At the r2SCAN meta-GGA level, Ti2MoWCo6Pt6 (space group I-42m) (remark: doubtful: it includes the strain energy of another functional's geometry) shows an E_mix (ref. TiMoCo3Pt3 and TiWCo3Pt3, both P-4m2) of -0.379 meV per atom.